First-principles data

According to HISS, an O vacancy near the interface between amorphous Al2O3 and bixbyite In2O3(001), Al2O3 on top (1.1 Å into the amorphous Al2O3 from interface 2, at a site bonded to 3 Al + 1 In) (remark: one site in one model; one charge is only metastable; a charge may be bound only by the small cell; the same calculation in HSE06 missed its lab check) has a +1/0 transition level above the VBM of bixbyite In2O3 of 3.96 eV.